crystal; symmetry; method; result
MgSc2HfO6; R-3; DFT (LDA); mean electron mass 2.49 m_e
Mg6Pd2Cu; P-3m1; DFT-PBEsol; energy of formation -0.3 eV/atom